Computed values

With r2SCAN on r2SCAN+rVV10 geometries, we obtain for an S atom (in C2H7NSSb; bonded to H and Sb) of the adsorbed product of the step O-Sb(NMe2)2* + H2S → O-Sb(NMe2)(SH)* + HNMe2 (earlier: Sb(NMe2)3 binds at O-H and loses NMe2 as HNMe2) on hydroxylated α-cristobalite SiO$_{2}$(101) (single silanols, 4.9 OH/nm²) (surface concentration Γ = 0.61 nm⁻²) (remark: the product may have lower forms; less sure, as electrons probably drifted into a level that the hole pulls down) a Bader charge of S (with the core hole, counting its charge) of -0.23 e and an adsorbate's gain of Bader electrons with the core hole (which overstates the charge transfer) of 0.14.
Calculations on Ir(hfac)(CO)2 adsorbed on Ir(211) precovered with 7.7 NH per nm² (1.82 nm² cell, hfac: hexafluoroacetylacetonate) with rev-vdW-DF2 (remark: this method missed its lab check on clean surfaces; an adsorbed state may be short-lived; it may split as it lands; it binds differently on the clean surface) yield a change in adsorption energy from the clean surface (positive if weaker) of 2.58 eV.
With r2SCAN+rVV10, we obtain for a free-standing (001) film of 6 cation layers cut from polar orthorhombic (Pca21) ZrO2 (polar axis c, 1×2 cell, with 2 × (OH⁻ added on the positive face and H⁺ added on the negative face), doped with 2 Sc for Zr and 1 O vacancy per 53 Å² cell, dopants in the middle layers) (remark: not checked against measurements; the doped film is only metastable; includes a lasting rearrangement of the host) a mean change on doping in the bond vectors of cation layer 1 (counted from the polarization's positive face) of 0.02 Å, a mean change on doping in the bond vectors of cation layer 2 (counted from the polarization's positive face) of 0.04 Å, a mean change on doping in the bond vectors of cation layer 3 (counted from the polarization's positive face) of 0.16 Å, a mean change on doping in the bond vectors of cation layer 4 (counted from the polarization's positive face) of 0.32 Å, a mean change on doping in the bond vectors of cation layer 5 (counted from the polarization's positive face) of 0.53 Å and a mean change on doping in the bond vectors of cation layer 6 (counted from the polarization's positive face) of 0.49 Å.
Calculations on vacancy-assisted Mn migration in Al1 Rh1 (space group Pm$\bar{3}$m, no. 221) (substitutional on the Rh site, paired with V_Rh) with PBEsol on r2SCAN geometries (remark: the same calculation in r2SCAN missed its lab check; an upper bound) yield an activation energy of diffusion at a fixed vacancy concentration of 3.43 eV.
Calculations on an O atom (bonded to 3 Ga; 3.05 Å from the defect) at interstitial H (charge +1; as a hydroxyl; nearest metals Ga at 2.4 Å, Ga at 2.6 Å, Zn at 2.6 Å, Ga at 2.6 Å and Zn at 3.2 Å) in amorphous GaZnO_x (Ga/Zn = 2/1) with r2SCAN (remark: not checked against measurements; a learned potential made the glass; without the cell's charged background, about 0.2 eV higher per unit of positive charge; with the core hole its sign may differ) yield an initial-state O 1s binding-energy shift (relative to its element's mean in the defect-free film) of 0.69 eV and an initial-state O 1s binding-energy shift (relative to the same atom without the defect) of 0.27 eV.
With DD-r2SCAN, we obtain for a Fe substitutional on Hf in ordered Hf$_{0.5}$Zr$_{0.5}$O$_{2}$ (space group Pc, no. 7) (total magnetization (μB): 4 for q = +2, 5 for q = +1, metastable minimum for q = +1) (remark: the same atoms are lower as another defect; a lower electronic state was found; such values missed their lab check) a vertical emission energy if radiative (electron capture at charge +2) of 4.19 eV.
With r2SCAN, we obtain for Rh migration by the vacancy mechanism in Ti2N (space group P42/mnm) (on Ti's site, paired with a vacancy of Ti) a magnetic moment of Rh (in the lowest state) of 0 μB, a relaxation volume (in the lowest state) of -4.2 Å³ and a shortest Rh-N distance (in the lowest state) of 2.05 Å.
With RPBE//r2SCAN+rVV10, we obtain for the etch step *ReO3 + *Cl → ReO3Cl(g) (the Re is an adatom, and takes Cl from the terrace) on Cl-covered Re(0001) (1.0 Cl atoms per nm² on the terrace) (1.05 nm² surface cell) (remark: not checked against measurements) a reaction energy (to the separated products) of 2.18 eV, a reaction energy (to the adsorbed product in its lowest form found) of 1.07 eV and a desorption energy of the gaseous product (from its lowest adsorbed form found) of 1.11 eV.
Calculations on a C substitutional on N in 2H-AlN (charge state +5, C relaxed off-center, resembling an interstitial–vacancy pair) with PBEsol (partly with r2SCAN force constants) + T-matrix (remark: not checked against measurements; the defect's scattering is probably a little low; a charged defect's resonance can depend on the cell's size) yield a lowest resonant phonon-scattering frequency (sharp or broad, from the scattering phase shifts) of 4.7 THz.
Calculations on an O atom (bonded to 1 In, 1 Ga and 1 Zn; 3.69 Å from the defect) at interstitial H (charge +1; as a hydroxyl; nearest metals Ga at 2.4 Å, In at 2.8 Å, Ga at 2.8 Å, Ga at 3.0 Å and In at 3.1 Å) in amorphous In-Ga-Zn oxide (In:Ga:Zn = 1:4:1) with r2SCAN (remark: such values missed their lab check; a learned potential made the glass) yield a quadrupole coupling C_Q of ¹⁷O of 5.98 MHz and a field-gradient asymmetry η of 0.45.
Calculations on gaseous Ga(OAc)2 (name: bis(acetato)gallium) with binary-encounter-Bethe (BEB) theory on G0W0 levels//ωB97X-D3(BJ) (remark: not checked against measurements) yield an electron-impact ionization rate coefficient (Maxwellian electrons, kT = 2 eV) of 3.5e-16 m³/s, an electron-impact ionization rate coefficient (Maxwellian electrons, kT = 3 eV) of 2.8e-15 m³/s, an electron-impact ionization rate coefficient (Maxwellian electrons, kT = 5 eV) of 1.9e-14 m³/s and an electron-impact ionization rate coefficient (Maxwellian electrons, kT = 10 eV) of 1.1e-13 m³/s.
With optB88-vdW//rev-vdW-DF2, we obtain for SiH$_{2}$Br$_{2}$* dissociation to SiH$_{2}$Br* + Br* at the (111) surface of molybdenum (remark: the same calculation in rev-vdW-DF2 missed its lab check; it probably has a faster way to split; the saddle is mainly another motion than the bond's breaking; further bonds break past the saddle) an activation barrier from the adsorbed reactant of 0.03 eV and an energy of the transition state relative to the gas-phase reactant of -0.91 eV.